Computed values

the reaction 72/5 CuAl(s) + [Al(N(CH3)2)3]2(g) → 8/5 Cu9Al4(s) + Al4C3(s) + 6 AlN(s) + 9 CH4(g) / r²SCAN+rVV10//rev-vdW-DF2 (remark: this method missed its lab check, putting depositions too far uphill) / reaction energy (electronic) -19.57 eV / thermodynamic driving force as ΔG of reaction at 200 °C, each gas at 1 bar -24.96 eV / thermodynamic driving force as ΔG of reaction at 300 °C, each gas at 1 bar -25.89 eV / thermodynamic driving force as ΔG of reaction at 400 °C, each gas at 1 bar -26.82 eV
reaction 7 Al(CH3CH(CH2)CH3)3(g) + RuF5(g) → RuAl2(s) + 5 Al(CH3CH(CH2)CH3)2F(g) + 11 CH3C(CH2)CH3(g) + 11/2 H2(g) / RPBE//rev-vdW-DF2 (remark: this method missed its lab check, putting depositions too far uphill) / reaction energy (electronic) -8.14 eV / thermodynamic driving force as ΔG of reaction at 200 °C, each gas at 1 bar -19.38 eV / thermodynamic driving force as ΔG of reaction at 300 °C, each gas at 1 bar -21.40 eV / thermodynamic driving force as ΔG of reaction at 400 °C, each gas at 1 bar -23.42 eV
reaction Ni(EtCp)2(g) + 37 O3(g) → Ni(s) + 14 CO2(g) + 37 O2(g) + 9 H2O(g) / r²SCAN+rVV10//rev-vdW-DF2 (remark: this method missed its lab check, putting depositions too far uphill) / reaction energy (electronic) -142.77 eV / thermodynamic driving force as ΔG of reaction at 200 °C, each gas at 1 bar -157.20 eV / thermodynamic driving force as ΔG of reaction at 300 °C, each gas at 1 bar -160.34 eV / thermodynamic driving force as ΔG of reaction at 400 °C, each gas at 1 bar -163.40 eV
reaction 2 Ni(PF3)4(g) + 3/2 [AlCl3]2(g) + 9/2 H2(g) → Ni2Al3(s) + 8 PF3(g) + 9 HCl(g) / RPBE//rev-vdW-DF2 (remark: this method missed its lab check, putting depositions too far uphill) / reaction energy (electronic) 9.97 eV / thermodynamic driving force as ΔG of reaction at 200 °C, each gas at 1 bar 2.72 eV / thermodynamic driving force as ΔG of reaction at 300 °C, each gas at 1 bar 1.33 eV / thermodynamic driving force as ΔG of reaction at 400 °C, each gas at 1 bar -0.04 eV
reaction Ir(cod)Cp(g) + 67/2 H2O2(g) → Ir(s) + 12 CO2(g) + CO(g) + 42 H2O(g), cod: 1,5-cyclooctadiene / RPBE//rev-vdW-DF2 (remark: this method missed its lab check, putting depositions too far uphill) / reaction energy (electronic) -106.21 eV / thermodynamic driving force as ΔG of reaction at 200 °C, each gas at 1 bar -120.55 eV / thermodynamic driving force as ΔG of reaction at 300 °C, each gas at 1 bar -123.38 eV / thermodynamic driving force as ΔG of reaction at 400 °C, each gas at 1 bar -126.13 eV
reaction TiCpCl3(g) + 1/2 Si2Cl6(g) + 7/2 H2(g) → TiSi(s) + CpH(g) + 6 HCl(g) / optB88-vdW//rev-vdW-DF2 (remark: this method missed its lab check, putting depositions too far uphill) / reaction energy (electronic) 5.94 eV / thermodynamic driving force as ΔG of reaction at 200 °C, each gas at 1 bar 4.49 eV / thermodynamic driving force as ΔG of reaction at 300 °C, each gas at 1 bar 4.18 eV / thermodynamic driving force as ΔG of reaction at 400 °C, each gas at 1 bar 3.89 eV
the reaction Zr(CH3O)(MeCp)2(CH3)(g) + 2 SiH2Cl2(g) → ZrSi2(s) + MeCpH(g) + cyclo[C(CH2)CHCHCHCH](g) + 1/2 C2H4(g) + HCHO(g) + H2(g) + 4 HCl(g), MeCpH: 1-methylcyclopentadiene / rev-vdW-DF2 (remark: this method missed its lab check, putting depositions too far uphill) / reaction energy (electronic) 7.38 eV / thermodynamic driving force as ΔG of reaction at 200 °C, each gas at 1 bar 3.38 eV / thermodynamic driving force as ΔG of reaction at 300 °C, each gas at 1 bar 2.65 eV / thermodynamic driving force as ΔG of reaction at 400 °C, each gas at 1 bar 1.91 eV
reaction MoF5(g) + 5/4 SiHCl3(g) + 5/4 H2(g) → Mo(s) + 5/4 SiF4(g) + 15/4 HCl(g) / RPBE//rev-vdW-DF2 (remark: this method missed its lab check, putting depositions too far uphill) / reaction energy (electronic) -2.44 eV / thermodynamic driving force as ΔG of reaction at 200 °C, each gas at 1 bar -3.15 eV / thermodynamic driving force as ΔG of reaction at 300 °C, each gas at 1 bar -3.30 eV / thermodynamic driving force as ΔG of reaction at 400 °C, each gas at 1 bar -3.44 eV
net deposition reaction MoBr4 (g) + 4 SiH2I2 (g) -> MoSi2 (s) + 2 SiBr2 (g) + 8 HI (g) / r²SCAN+rVV10//rev-vdW-DF2 (remark: this method missed its lab check, putting depositions too far uphill) / reaction energy (electronic) 5.12 eV / thermodynamic driving force as ΔG of reaction at 200 °C, each gas at 1 bar 1.79 eV / thermodynamic driving force as ΔG of reaction at 300 °C, each gas at 1 bar 1.18 eV / thermodynamic driving force as ΔG of reaction at 400 °C, each gas at 1 bar 0.58 eV
reaction W((CH3)3CN)2(N(CH3)2)2(g) + NH3(g) → W(s) + 5 HCN(g) + 7 CH4(g) / rev-vdW-DF2 (remark: this method missed its lab check, putting depositions too far uphill) / reaction energy (electronic) 5.95 eV / thermodynamic driving force as ΔG of reaction at 200 °C, each gas at 1 bar -2.06 eV / thermodynamic driving force as ΔG of reaction at 300 °C, each gas at 1 bar -3.53 eV / thermodynamic driving force as ΔG of reaction at 400 °C, each gas at 1 bar -4.99 eV
reaction CoCp(CO)2(g) + 5/2 SiH2I2(g) → CoSi2(s) + CpH(g) + 1/2 SiI2(g) + 2 CO(g) + 4 HI(g) / r²SCAN+rVV10//rev-vdW-DF2 (remark: this method missed its lab check, putting depositions too far uphill) / reaction energy (electronic) 3.66 eV / thermodynamic driving force as ΔG of reaction at 200 °C, each gas at 1 bar 0.94 eV / thermodynamic driving force as ΔG of reaction at 300 °C, each gas at 1 bar 0.42 eV / thermodynamic driving force as ΔG of reaction at 400 °C, each gas at 1 bar -0.08 eV
reaction Sc(Me-amd)Cp2(g) + 15/8 SiH2Cl2(g) → ScSi(s) + 5/2 CpH(g) + 7/8 SiHCl3(g) + 3/2 HCN(g) + 17/8 H2(g) + 1/4 N2(g) + 9/8 HCl(g), Me-amd: N,N'-dimethylacetamidinate / optB88-vdW//rev-vdW-DF2 (remark: this method missed its lab check, putting depositions too far uphill) / reaction energy (electronic) 6.88 eV / thermodynamic driving force as ΔG of reaction at 200 °C, each gas at 1 bar 2.73 eV / thermodynamic driving force as ΔG of reaction at 300 °C, each gas at 1 bar 1.99 eV / thermodynamic driving force as ΔG of reaction at 400 °C, each gas at 1 bar 1.25 eV
reaction 1/2 [Cu(iPr-amd)]2(g) + 2 Al(CH3)3(g) → CuAl(s) + Al(iPr-amd)(CH3)2(g) + 1/2 CH2CCH2(g) + 5/2 CH4(g), iPr-amd: N,N'-diisopropylacetamidinate / optB88-vdW//rev-vdW-DF2 (remark: this method missed its lab check, putting depositions too far uphill) / reaction energy (electronic) -2.64 eV / thermodynamic driving force as ΔG of reaction at 200 °C, each gas at 1 bar -3.15 eV / thermodynamic driving force as ΔG of reaction at 300 °C, each gas at 1 bar -3.25 eV / thermodynamic driving force as ΔG of reaction at 400 °C, each gas at 1 bar -3.35 eV
the reaction Pt(CH3)3Cp(g) + 5 chd(g) → Pt(s) + 5 C6H6(g) + CpH(g) + 3 H2(g) + 3 CH4(g), chd: 1,3-cyclohexadiene / optB88-vdW//rev-vdW-DF2 (remark: this method missed its lab check, putting depositions too far uphill) / reaction energy (electronic) -4.45 eV / thermodynamic driving force as ΔG of reaction at 200 °C, each gas at 1 bar -8.51 eV / thermodynamic driving force as ΔG of reaction at 300 °C, each gas at 1 bar -9.19 eV / thermodynamic driving force as ΔG of reaction at 400 °C, each gas at 1 bar -9.88 eV
the reaction CoCp(CO)2(g) + 5 HCOOH(g) → Co(s) + 12 CO(g) + 15/2 H2(g) / rev-vdW-DF2 (remark: this method missed its lab check, putting depositions too far uphill) / reaction energy (electronic) 13.43 eV / thermodynamic driving force as ΔG of reaction at 200 °C, each gas at 1 bar 2.35 eV / thermodynamic driving force as ΔG of reaction at 300 °C, each gas at 1 bar 0.47 eV / thermodynamic driving force as ΔG of reaction at 400 °C, each gas at 1 bar -1.41 eV
the reaction Rh(CH2CHCH2)(CO)2(g) + 3 O2(g) → Rh(s) + 3 CO2(g) + 2 CO(g) + 5/2 H2(g) / rev-vdW-DF2 (remark: this method missed its lab check, putting depositions too far uphill) / reaction energy (electronic) -10.77 eV / thermodynamic driving force as ΔG of reaction at 200 °C, each gas at 1 bar -13.12 eV / thermodynamic driving force as ΔG of reaction at 300 °C, each gas at 1 bar -13.52 eV / thermodynamic driving force as ΔG of reaction at 400 °C, each gas at 1 bar -13.92 eV
reaction Cu(dmap)2(g) + [Al(N(CH3)2)3]2(g) → Cu(s) + 2 Al(N(CH3)2)2(dmap)(g) + 2 CH3NCH2(g) + H2(g), dmap: 1-dimethylamino-2-propoxide / RPBE//rev-vdW-DF2 (remark: this method missed its lab check, putting depositions too far uphill) / reaction energy (electronic) -0.69 eV / thermodynamic driving force as ΔG of reaction at 200 °C, each gas at 1 bar -3.47 eV / thermodynamic driving force as ΔG of reaction at 300 °C, each gas at 1 bar -3.97 eV / thermodynamic driving force as ΔG of reaction at 400 °C, each gas at 1 bar -4.47 eV
reaction 67/5 CuAl(s) + Cu(P(CH3)3)Cp(g) → 8/5 Cu9Al4(s) + 3/2 Al4C3(s) + AlP(s) + 7/2 CH4(g) / RPBE//rev-vdW-DF2 (remark: this method missed its lab check, putting depositions too far uphill) / reaction energy (electronic) -3.46 eV / thermodynamic driving force as ΔG of reaction at 200 °C, each gas at 1 bar -4.85 eV / thermodynamic driving force as ΔG of reaction at 300 °C, each gas at 1 bar -5.08 eV / thermodynamic driving force as ΔG of reaction at 400 °C, each gas at 1 bar -5.31 eV
reaction Ru(acac)2(CO)2(g) → Ru(s) + 6 CH2CO(g) + H2(g), acac: acetylacetonate / RPBE//rev-vdW-DF2 (remark: this method missed its lab check, putting depositions too far uphill) / reaction energy (electronic) 7.24 eV / thermodynamic driving force as ΔG of reaction at 200 °C, each gas at 1 bar 1.68 eV / thermodynamic driving force as ΔG of reaction at 300 °C, each gas at 1 bar 0.70 eV / thermodynamic driving force as ΔG of reaction at 400 °C, each gas at 1 bar -0.28 eV
reaction 3 Ni(dmap)2(g) + 1/2 [AlCl3]2(g) + 3/2 H2(g) → Ni3Al(s) + 3 Hdmap(g) + 3 CH3N(CH3)CH2C(CH3)O(g) + 3 HCl(g), Hdmap: 1-dimethylamino-2-propanol, dmap: 1-dimethylamino-2-propoxide / RPBE//rev-vdW-DF2 (remark: this method missed its lab check, putting depositions too far uphill) / reaction energy (electronic) -0.04 eV / thermodynamic driving force as ΔG of reaction at 200 °C, each gas at 1 bar -4.54 eV / thermodynamic driving force as ΔG of reaction at 300 °C, each gas at 1 bar -5.42 eV / thermodynamic driving force as ΔG of reaction at 400 °C, each gas at 1 bar -6.29 eV
reaction IrCp(CO)2(g) + 15/7 AlH(CH3)2(g) → IrAl(s) + 8/7 AlCp(g) + 2 CO(g) + 25/7 CH4(g) / r²SCAN+rVV10//rev-vdW-DF2 (remark: this method missed its lab check, putting depositions too far uphill) / reaction energy (electronic) -2.86 eV / thermodynamic driving force as ΔG of reaction at 200 °C, each gas at 1 bar -4.36 eV / thermodynamic driving force as ΔG of reaction at 300 °C, each gas at 1 bar -4.69 eV / thermodynamic driving force as ΔG of reaction at 400 °C, each gas at 1 bar -5.01 eV
reaction Ni(CH2CHCH2)2(g) + SiH2I2(g) → NiSi(s) + 3 C2H2(g) + 3 H2(g) + I2(g) / r²SCAN+rVV10//rev-vdW-DF2 (remark: this method missed its lab check, putting depositions too far uphill) / reaction energy (electronic) 7.01 eV / thermodynamic driving force as ΔG of reaction at 200 °C, each gas at 1 bar 3.18 eV / thermodynamic driving force as ΔG of reaction at 300 °C, each gas at 1 bar 2.52 eV / thermodynamic driving force as ΔG of reaction at 400 °C, each gas at 1 bar 1.84 eV
the reaction 2.362 W(s) + CH3CH2OH(g) → 0.02128 W17O47(s) + 2 WC(s) + 3 H2(g) / rev-vdW-DF2 (remark: not checked against measurements) / reaction energy (electronic) -1.23 eV / thermodynamic driving force as ΔG of reaction at 200 °C, each gas at 1 bar -2.70 eV / thermodynamic driving force as ΔG of reaction at 300 °C, each gas at 1 bar -2.87 eV / thermodynamic driving force as ΔG of reaction at 400 °C, each gas at 1 bar -3.05 eV
reaction Zr(CH3O)(MeCp)2(CH3)(g) + 5/2 [AlI3]2(g) + 9/2 H2(g) → ZrAl3(s) + Al(MeCp)(g) + Al(CH3)I2(g) + cyclo[C(CH2)CHCHCHCH](g) + CO(g) + 13 HI(g) / r²SCAN+rVV10//rev-vdW-DF2 (remark: this method missed its lab check, putting depositions too far uphill) / reaction energy (electronic) 21.11 eV / thermodynamic driving force as ΔG of reaction at 200 °C, each gas at 1 bar 13.60 eV / thermodynamic driving force as ΔG of reaction at 300 °C, each gas at 1 bar 12.25 eV / thermodynamic driving force as ΔG of reaction at 400 °C, each gas at 1 bar 10.92 eV
reaction Cu(hfac)2(g) + 4 [AlH(CH3)2]2(g) → CuAl2(s) + 2 AlH2(hfac)(g) + 4 Al(CH3)3(g) + 4 CH4(g), hfac: hexafluoroacetylacetonate / optB88-vdW//rev-vdW-DF2 (remark: this method missed its lab check, putting depositions too far uphill) / reaction energy (electronic) -3.13 eV / thermodynamic driving force as ΔG of reaction at 200 °C, each gas at 1 bar -6.39 eV / thermodynamic driving force as ΔG of reaction at 300 °C, each gas at 1 bar -7.06 eV / thermodynamic driving force as ΔG of reaction at 400 °C, each gas at 1 bar -7.72 eV
reaction Ti(CH3)2Cp2(g) + 2 SiH4(g) → TiSi2(s) + 4 C2H2(g) + 4 CH4(g) / r²SCAN+rVV10//rev-vdW-DF2 (remark: this method missed its lab check, putting depositions too far uphill) / reaction energy (electronic) 4.86 eV / thermodynamic driving force as ΔG of reaction at 200 °C, each gas at 1 bar 1.30 eV / thermodynamic driving force as ΔG of reaction at 300 °C, each gas at 1 bar 0.54 eV / thermodynamic driving force as ΔG of reaction at 400 °C, each gas at 1 bar -0.21 eV
reaction CoCp2(g) + SiCl4(g) + 3 H2(g) → CoSi(s) + 2 CpH(g) + 4 HCl(g) / optB88-vdW//rev-vdW-DF2 (remark: this method missed its lab check, putting depositions too far uphill) / reaction energy (electronic) 1.71 eV / thermodynamic driving force as ΔG of reaction at 200 °C, each gas at 1 bar 0.96 eV / thermodynamic driving force as ΔG of reaction at 300 °C, each gas at 1 bar 0.77 eV / thermodynamic driving force as ΔG of reaction at 400 °C, each gas at 1 bar 0.59 eV
reaction TiCl4(g) + 7/4 N2H4(g) → TiN(s) + 3/4 N2(g) + 4 HCl(g) + NH3(g) / RPBE//rev-vdW-DF2 (remark: this method missed its lab check, putting depositions too far uphill) / reaction energy (electronic) 0.12 eV / thermodynamic driving force as ΔG of reaction at 200 °C, each gas at 1 bar -2.20 eV / thermodynamic driving force as ΔG of reaction at 300 °C, each gas at 1 bar -2.58 eV / thermodynamic driving force as ΔG of reaction at 400 °C, each gas at 1 bar -2.96 eV
the reaction 3/2 [Al(N(CH3)2)3]2(g) + Ni(CH2CHCH2)Cp(g) → NiAl(s) + Al(N(CH3)2)2Cp(g) + Al(CH2CHCH2)(N(CH3)2)2(g) + 5 CH3NCH2(g) + 5/2 H2(g) / r²SCAN+rVV10//rev-vdW-DF2 (remark: this method missed its lab check, putting depositions too far uphill) / reaction energy (electronic) 9.23 eV / thermodynamic driving force as ΔG of reaction at 200 °C, each gas at 1 bar 2.65 eV / thermodynamic driving force as ΔG of reaction at 300 °C, each gas at 1 bar 1.49 eV / thermodynamic driving force as ΔG of reaction at 400 °C, each gas at 1 bar 0.31 eV
reaction 17/8 Mo5Si3(s) + Mo(PF3)6(g) → 15/8 Mo3Si(s) + 6 MoP(s) + 9/2 SiF4(g) / optB88-vdW//rev-vdW-DF2 (remark: this method missed its lab check, putting depositions too far uphill) / reaction energy (electronic) -16.50 eV / thermodynamic driving force as ΔG of reaction at 200 °C, each gas at 1 bar -18.85 eV / thermodynamic driving force as ΔG of reaction at 300 °C, each gas at 1 bar -19.29 eV / thermodynamic driving force as ΔG of reaction at 400 °C, each gas at 1 bar -19.72 eV
reaction 4 W(s) + B2H6(g) → 2 W2B(s) + 3 H2(g) / optB88-vdW//rev-vdW-DF2 (remark: not checked against measurements) / reaction energy (electronic) -1.29 eV / thermodynamic driving force as ΔG of reaction at 200 °C, each gas at 1 bar -2.70 eV / thermodynamic driving force as ΔG of reaction at 300 °C, each gas at 1 bar -2.92 eV / thermodynamic driving force as ΔG of reaction at 400 °C, each gas at 1 bar -3.15 eV
reaction Hf(CH3O)(MeCp)2(CH3)(g) + 1/3 Si3H8(g) → HfSi(s) + 2 cyclo[C(CH2)CHCHCHCH](g) + HCHO(g) + 7/3 H2(g) + CH4(g) / r²SCAN+rVV10//rev-vdW-DF2 (remark: this method missed its lab check, putting depositions too far uphill) / reaction energy (electronic) 5.49 eV / thermodynamic driving force as ΔG of reaction at 200 °C, each gas at 1 bar 1.83 eV / thermodynamic driving force as ΔG of reaction at 300 °C, each gas at 1 bar 1.17 eV / thermodynamic driving force as ΔG of reaction at 400 °C, each gas at 1 bar 0.52 eV